DFT results

DFT (r2SCAN) run on VZnAl2 [P4/mmm] finished: density = 4.90 g/cm³, energy above competing phases = 45 meV/atom, cohesive energy = 3.55 eV/atom, states at Fermi level = 0.34 per eV per atom
hybrid DFT (HSE06) run on Cu2MgSnTe4 [I-42m, No. 121] finished: magnetic moment = 0.00 μB/atom
full matrix elements in PBEsol, on HSE06's bands run on Cd2ZnS3 [Imm2] finished: hole mobility from full matrix elements = 34 cm²/(V s)
G₀W₀@r²SCAN run on Cs3KHg2F9 [P-3m1] finished: narrowing of the bands at the Fermi level by G0W0 from r2SCAN = -11 %, occupied bandwidth by G0W0 from r2SCAN = 7.72 eV, quasiparticle weight Z at the Fermi level by G0W0 from r2SCAN = 0.454
anisotropic Eliashberg theory in r²SCAN run on Hf3BN2 [Cmcm, No. 63] finished: superconducting temperature by anisotropic Eliashberg theory in r2SCAN = 3.2 K
DFT (r2SCAN) run on BaSn2O3 [C2/c, No. 15] finished: volume = 20.9 Å³/atom
DFT (r2SCAN) run on Y3Cu6Sn5 [Immm, No. 71] finished: plasma energy in r2SCAN = 3.33 eV, resistivity at 300 K of a square wire 8 nm wide in r2SCAN = 39.9 μΩ cm, phonon-limited resistivity at 77 K by Ziman's formula in r2SCAN = 5.95 μΩ cm, Drude lifetime of the electrons at 300 K in r2SCAN = 14.5 fs, rise of the phonon-limited resistivity with temperature at 300 K in r2SCAN = 0.348 % per K, ratio of the highest to the lowest resistivity by direction in r2SCAN = 2.16
r²SCAN+U run on Cr5(PO4)4 [P-1, No. 2] finished: free path beyond which half of the heat is carried at 300 K by the Boltzmann equation in r2SCAN+U = 27.2 nm, share of the heat-carrying phonons' scattering that is by four-phonon collisions at 300 K by the Boltzmann equation in r2SCAN+U = 19.3 %
Boltzmann equation in the hybrid HSE06 run on AgCrF6 [P-1, No. 2], temperature: 300 finished: mean width of the phonons, as a share of their frequency, at 300 K by the Boltzmann equation in HSE06 = 5.58 %, share of the lattice thermal conductivity that is tunnelling between modes at 300 K by the Boltzmann equation in HSE06 = 15.38 %
DFT (r2SCAN) run on Sc3Rh4Cu [P4/mmm, No. 123], spin-orbit: if heavy finished: phonon-limited resistivity at 300 K along the best direction in r2SCAN, with any correction for spin-orbit coupling = 10.27 μΩ cm, ratio of the highest to the lowest resistivity by direction in r2SCAN, with any correction for spin-orbit coupling = 1.24, phonon-limited resistivity at 77 K by Ziman's formula in r2SCAN, with any correction for spin-orbit coupling = 2.06 μΩ cm, rise of the phonon-limited resistivity with temperature at 300 K = 0.356 % per K, Drude lifetime of the electrons at 300 K in r2SCAN, with any correction for spin-orbit coupling = 19.6 fs, plasma energy in r2SCAN, with any correction for spin-orbit coupling = 4.60 eV
r²SCAN+rVV10 run on Sr3Nd4O9 [Cc, No. 9] finished: bulk modulus = 113 GPa
r²SCAN, from the optical spectrum run on Cs2Rb4O [I4/mmm, No. 139] finished: plasma energy of the free electrons = 2.01 eV